Computed values

compound; symmetry; system; method; remark; defect formation enthalpy ΔHf [eV]
tetragonal Hf₉In₂Al; No. 123; neutral In monovacancy, 24-atom cell, μi = μi(pure element); AM05; doubtful: it includes the strain energy of another functional's geometry; 3.8
RhCuZn6; Pmm2; neutral Rh vacancy, 32-atom cell, from the pure elements; DFT (LDA); doubtful: it includes the strain energy of another functional's geometry; 2.3
monoclinic Ag₁₀In₃SnSb₂; No. 6; neutral In monovacancy (next to 10 Ag and 2 Sb), 32-atom cell, μi = μi(pure element); DFT-PBEsol; -; 0.8
GaAl7Sb8; Cm; neutral Ga-on-Sb antisite (site 3 of 8), 32-atom cell, from the pure elements; DFT (LDA); doubtful: it includes the strain energy of another functional's geometry; 1.9
tetragonal TiCu₂Sb; No. 123; neutral antisite Ti on the Sb sublattice, 32-atom cell, μi = μi(pure element); r2SCAN+D3(BJ)-ATM; -; 1.3
tetragonal SrRh₄P₃; No. 123; neutral Rh monovacancy, 32-atom cell, μi = μi(pure element); vdW-DF2; doubtful: it includes the strain energy of another functional's geometry; 0.7
Mg2Au; Pnma; neutral Au-on-Mg antisite (site 2 of 2), 24-atom cell, Au-rich; DFT-r2SCAN; -; -0.9
trigonal ZrNi₆Ge₆; No. 162; neutral Ge monovacancy (site 2 of 3), 39-atom cell, μi = μi(pure element); DFT (LDA); doubtful: it includes the strain energy of another functional's geometry; 1.9
rhombohedral SrMg₂Ag₂Sn₂; No. 166; neutral native Sn interstitial, 28-atom cell, μi = μi(pure element); optB88-vdW; doubtful: it includes the strain energy of another functional's geometry; 1.6
trigonal CsAu₃S₂; No. 164; neutral interstitial O atom, 36-atom cell, μi = μi(pure element); DFT (LDA); doubtful: it includes the strain energy of another functional's geometry; -0.7
tetragonal MgLa₂Pd₃As₄; No. 115; neutral La monovacancy, 40-atom cell, μi = μi(pure element); DFT (LDA); doubtful: it includes the strain energy of another functional's geometry; 3.9
tetragonal Pd₆AuZn; No. 123; neutral antisite Pd on the Au sublattice, 32-atom cell, μi = μi(pure element); DFT-PBEsol; -; 0.1
tetragonal ScPd₅S; No. 123; neutral Sc monovacancy, 28-atom cell, μi = μi(pure element); DFT-HSE06; doubtful: it includes the strain energy of another functional's geometry; 4.8
Sr2Au2Al; C2/m; neutral Al-on-Au antisite (9-fold site), 30-atom cell, from the pure elements; mBEEF; doubtful: it includes the strain energy of another functional's geometry; 1.3
trigonal La₉In₃C₂; No. 164; neutral interstitial N atom, 28-atom cell, μi = μi(pure element); r2SCAN+SOC; -; -3.4
Ti3Co; Cmcm; neutral O interstitial, 24-atom cell, Co-rich; DFT-r2SCAN; -; -3.8
tetragonal BaAgCuSb₂; No. 129; neutral Sb monovacancy (5-fold site), 30-atom cell, μi = μi(pure element); DFT-PBEsol; -; 2.3
Ti3Rh4Au; R-3m; neutral Au vacancy, 32-atom cell, from the pure elements; DFT-PBEsol; -; 1.7
rhombohedral CdSn₃Se₄; No. 166; neutral antisite Cd on the Sn sublattice (site 2 of 2), 32-atom cell, μi = μi(pure element); LAK; doubtful: it includes the strain energy of another functional's geometry; -0.8
tetragonal ordered Mg₀.₅Zn₀.₅Sc; No. 123; neutral antisite Sc on the Mg sublattice, 32-atom cell, μi = μi(pure element); DFT-r2SCAN; -; 0.7
orthorhombic La₂Ni₂Ga; No. 65; neutral antisite Ni on the Ga sublattice, 30-atom cell, μi = μi(pure element); DFT-r2SCAN; -; 1.3
Ga5Al2P5As2; Cm; neutral P vacancy (site 1 of 5), 28-atom cell, from the pure elements; DFT (LDA); doubtful: it includes the strain energy of another functional's geometry; 3.5
V2ZnN; P63/mmc; neutral N-on-Zn antisite, 32-atom cell, from the pure elements; DFT-r2SCAN; -; 1.4
triclinic Cs₂GeSe₄; No. 2; neutral Se monovacancy (site 1 of 3), 28-atom cell, μi = μi(pure element); DFT-r2SCAN; -; 1.4
triclinic Cs₂H₂SSe; No. 1; neutral H monovacancy (next to 1 S), 36-atom cell, μi = μi(pure element); DFT-PBEsol; -; 1.4
monoclinic Y₃Ir₂Ga₉; No. 12; neutral interstitial O atom, 28-atom cell, μi = μi(pure element); MACE-MPA-0 (machine-learned potential); -; -2.7
tetragonal SrRuP; No. 129; neutral P monovacancy, 24-atom cell, μi = μi(pure element); DFT-PBEsol; -; 4.9
monoclinic HfSn₃S₅Se₃; No. 6; neutral antisite Se on the S sublattice (site 5 of 5), 36-atom cell, μi = μi(pure element); r2SCAN+D3(BJ); -; 0.2
tetragonal TaRu₂RhAl₂; No. 99; neutral Al monovacancy (next to 5 Al, 4 Rh, 4 Ru and 1 Ta), 48-atom cell, μi = μi(pure element); r2SCAN+SOC; doubtful: it includes the strain energy of another functional's geometry; 3.9
trigonal Ra₂MnF₆; No. 164; neutral interstitial H atom, 27-atom cell, μi = μi(pure element); DFT-PBEsol; -; 2.6
monoclinic CuBi₃O₆; No. 10; neutral Cu monovacancy, 40-atom cell, μi = μi(pure element); optB88-vdW; doubtful: it includes the strain energy of another functional's geometry; 3.4
cubic HfAuAl; No. 216; neutral antisite Al on the Au sublattice, 48-atom cell, μi = μi(pure element); WC; doubtful: it includes the strain energy of another functional's geometry; 2.7